| Formula | Case | Method | Remark | Largest kinetic energy acquired by a recoiling C atom of the target [eV] |
|---|---|---|---|---|
| (0001) facet of a graphite crystal | one impact of a neutral 5 eV Ar atom, projectile launched 45° from the normal, aimed to miss one top-layer carbon atom by 1.90 Å and another by 0.92 Å, 0 K substrate | r2SCAN molecular dynamics | the total energy wasn't well conserved; one trajectory, not a mean | 0.37 |